DFT results

compound; space group; case; theory; remark; result
O vacancy occupied by a single H atom in amorphous In-Ga-Zn-O (In:Ga:Zn = 1:1:4); -; charge +1, with H bonded to Ga at 1.58 Å, Zn at 1.75 Å, and 2.60 Å from the nearest O; r2SCAN; "a learned potential made the glass; this method's wavenumbers just missed their lab check"; "highest harmonic wavenumber of H 1945 cm-1; Bader charge of H -0.44 e"
O_Ti defect 1.3 Å beneath the Al-terminated (110) surface of Al3Ti; -; O relaxes off the site; RPBE on rescaled rev-vdW-DF2 geometries; "the same calculation in rev-vdW-DF2 missed its lab check on pure metals; metastable, as the impurity lies lower away from the site"; "substitution energy (O taken from gaseous H2O minus H2, Ti returned to solid Ti) 1.17 eV; segregation energy (from the like site 4.0 Å deep, negative if this site is favored) -0.56 eV"
SiH3OC(CH3)(CHC(CH3)(O))(a) → SiH2OC(CH3)(CHC(CH3)(O))(a) + H(a) on CoSi2 (110) with Co/Si termination; -; -; harmonic transition-state theory on optB88-vdW//rev-vdW-DF2; "the same calculation in rev-vdW-DF2 missed its lab check on barriers; it probably has a faster way to split"; "log10 of the backward rate constant in s⁻¹ (300 °C, per site at unit coverages) 4.5; log10 of the reaction probability per collision from the gas (300 °C) 0.0"
substitutional Mo at the Ti site 1.3 Å below the Al-terminated γ-TiAl(110) surface; -; indices of the four-atom cell; rev-vdW-DF2; -; "height of Mo above the clean surface's top atoms -1.41 Å; displacement of Mo from the lattice site 0.10 Å; distance from Mo to the nearest Ti 2.72 Å; distance from Mo to the nearest Al 2.77 Å; Bader charge of Mo -1.27 e; largest displacement of a host atom 0.08 Å"
Rh(111) (clean surface); -; "C atom (in C2H6NSi; bonded to 3 H and N; one of 2 alike) of reacted SiH3(NMe2) (split into C2H6NSi (on Rh) and 3 × H (on Rh)), coverage 1.01 per nm²"; r²SCAN ΔSCF on r²SCAN+rVV10 geometries; "its lab check passed, but had no case like this; other products may be lower; the hole is probably overscreened in this small cell; a charge-transfer final state, so the main line may lie higher"; core-level C 1s binding energy (from the Fermi level, calibrated to one measured line) 285.81 eV
gaseous NbI3; -; -; ωB97M-V//PBE0-D3(BJ); -; ground-state spin multiplicity 3
ligand-exchange pathway from GeH4 + AlCl3 to GeH3Cl + AlHCl2 in the gas phase; -; -; ωB97M-V//ωB97X-D3(BJ); not checked against measurements; activation enthalpy at 298 K (from separated reactants, singlet path) 79.2 kJ/mol
polar orthorhombic (Pca21) ZrO2 with La on 6.25% of the cation sites and W on 3.12% of the cation sites; -; stress-free, one quasi-random Zr29La2WO64 cell; r²SCAN+rVV10; -; "mean static permittivity (at fixed strain) 27.4; static permittivity along the long axis a (at fixed strain) 22.8; static permittivity along b (at fixed strain) 29.9; static permittivity along the polar axis c (at fixed strain) 29.6"
alpha-quartz SiO2; -; Al substituting for Si, charge 0, spin 1/2, about C1 symmetry, nucleus: Si with 4 O at 1.60 to 1.62 Å, 3.99 Å from the atom with the most spin; r²SCAN on HSE06 geometries; "HSE06, which gave the structure, may spread the hole too far; the isotropic part lacks core polarization"; "isotropic ²⁹Si hyperfine coupling a 10.2 MHz; axial ²⁹Si hyperfine coupling b (A∥ = a + 2b) -0.60 MHz"
gas-phase dissociative electron attachment e⁻ + Si2H5(NiPr2) → SiH3SiHN(CH(CH3)2)2⁻ + H; -; parent molecule: (diisopropylamino)disilane; B2GP-PLYP-D3(BJ)//ωB97X-D3(BJ); not checked against measurements; thermochemical threshold energy at 0 K 2.19 eV
water-induced Ge–O bond scission in aqueous GeCl(OH)2-OGeH3 (a molecular model of GeO2); -; 3 further explicit waters, in pure water, associative path; r²SCAN-D4/SMD//B3LYP-D4; this method missed its lab check; "Gibbs energy of the reactant complex relative to the separated reactants (25 °C) 7.1 kJ/mol; Gibbs energy of the first transition state relative to the separated reactants (Ge-O forms, 25 °C) 20.0 kJ/mol; Gibbs energy of the first intermediate relative to the separated reactants (adduct, 25 °C) 4.6 kJ/mol; Gibbs energy of the second intermediate relative to the separated reactants (adduct, 25 °C) 11.5 kJ/mol; Gibbs energy of the third intermediate relative to the separated reactants (adduct, 25 °C) 4.2 kJ/mol; Gibbs energy of the fourth transition state relative to the separated reactants (Ge-O breaks, 25 °C) 26.0 kJ/mol"
Al(CH3)Cl2 on Cu(111); -; -; detailed balance with unit sticking on r²SCAN+rVV10//rev-vdW-DF2; the same calculation in rev-vdW-DF2 missed its lab check on binding energies; "log10 of the desorption rate constant in s⁻¹ (200 °C) 0.5; log10 of the desorption rate constant in s⁻¹ (300 °C) 3.2; log10 of the desorption rate constant in s⁻¹ (400 °C) 5.2"
amorphous In-Ga-Zn-O (In:Ga:Zn = 2:1:1); -; Ga atom (bonded to 4 O at 1.82 to 1.97 Å), defect-free, quenched sample 7; r²SCAN with semicore states; "such values missed their lab check; a learned potential made the glass; the sign means little, as η is near 1"; quadrupole coupling C_Q of ⁷¹Ga 23.7 MHz
dissociative electron ionisation of an isolated CF2Cl molecule giving neutral CFCl, F⁺ and 2 outgoing electrons; -; -; PBE0-D3(BJ)//ωB97X-D3(BJ); not checked against measurements; thermochemical threshold energy at 0 K 21.60 eV
zinc-blende GeSi; F-43m, #216; Sb substituting for Si, ordered model, charge +1; r2SCAN; -; displacement of Sb from the lattice site 0.00 Å
AlSb; F-43m, #216; intrinsic stacking fault (ISF) on (111), under 2% compressive biaxial strain in the plane; LDA on r²SCAN geometries; not checked against measurements; fault energy 13.0 mJ/m²
Si(111), with one H on each top Si atom, then modified (H replaced by Cl: 7.8 per nm²); -; recoil ejection of Cl from the surface, kick along the outward normal to the Cl atom, which has 1 Cl-Si bond to the surface and is outermost, 1.15 nm² cell at 0 K, one trajectory after a recoil of 4.972 eV; r²SCAN molecular dynamics; -; "force pulling the Cl back (at 10.26 fs) 2.83 eV/Å; force pulling the Cl back (at 23.04 fs) 2.37 eV/Å; force pulling the Cl back (at 39.4 fs) 1.81 eV/Å; force pulling the Cl back (at 57.49 fs) 0.97 eV/Å; force pulling the Cl back (at 85.31 fs) 0.29 eV/Å"
ZrHfO4; Pc, #7; defect pair of C substituting for O and Si substituting for Hf, polar orthorhombic phase, Hf and Zr in alternate (001) planes, charge -2, on the O site with 2 Hf at 2.13 to 2.25 Å and 2 Zr at 2.13 to 2.26 Å, atom: Si with 3 O at 1.68 to 1.71 Å and 1 C at 1.82 Å, part of the defect; r²SCAN ΔSCF; "such values missed their lab check; the frozen core may make Si's shifts 10 to 20% too large"; "core-level Si 2p binding-energy shift (relative to Si on Hf's site at charge 0) -1.70 eV; initial-state part of the Si 2p shift (relative to Si on Hf's site at charge 0) -1.23 eV; final-state (screening) part of the Si 2p shift (relative to Si on Hf's site at charge 0) -0.47 eV"
non-crystalline HfO2 with 6.7 F atoms per square nanometre; -; reaction Hf* + 4 F* + 4 Al(CH3)3(g) → Hf vacancy + Hf(CH3)4(g) + 4 AlF(CH3)2(g) at a top Hf atom (originally bonded to 5 F and 1 O), 1.19 nm² cell; rev-vdW-DF2//r²SCAN+rVV10; "r2SCAN+rVV10 missed its lab check on which materials etch; one patch of a glass that a learned potential made; the surface is metastable, as it has a lower form"; overall reaction energy per atom removed 4.61 eV
gas-phase oxidative addition Ru(acac)2(CO) + NH3 → RuH(acac)2(NH2)(CO); -; acac: acetylacetonate; r²SCAN-D4//ωB97X-D3(BJ); the same calculation in ωB97M-V missed its lab check on activation energies; activation enthalpy at 298 K (from separated reactants, singlet path) 174.0 kJ/mol
alpha-Al2O3; R-3c, #167; Al vacancy, charge 0, spin 3/2, about C3 symmetry, nucleus: O with 3 Al at 1.76 to 1.86 Å, 2.81 Å from the atom with the most spin, mean of 3 alike; r²SCAN on HSE06 geometries; "the ground state is unsure; in a test radical the isotropic part was over 25% off the all-electron value"; "isotropic ¹⁷O hyperfine coupling a -2.84 MHz; axial ¹⁷O hyperfine coupling b (A∥ = a + 2b) -3.81 MHz"
electron-impact ion-pair formation from gas-phase InF2Br giving InFBr⁺ and F⁻; -; -; PBE0-D3(BJ)//ωB97X-D3(BJ); not checked against measurements; thermochemical threshold energy at 0 K 9.37 eV
Cu adatom on free-standing single-layer 1H-MoS2 containing three empty S columns about one ring; -; where it lands; r²SCAN+rVV10; -; "Bader charge of Cu -0.01 e; Hirshfeld moment of Cu 0.05 μB; net spin moment 1 μB; shortest Cu-Mo distance 2.53 Å"
aqueous conversion of [Mo(OH)4(H2O)2] (distorted octahedral, triplet) to [Mo(OH)4(H2O)] (trigonal bipyramidal, triplet); -; balanced by liquid water; ωB97M-V/SMD//B3LYP-D4 with no outer waters; not checked against measurements; standard Gibbs energy change at 25 °C -6.7 kJ/mol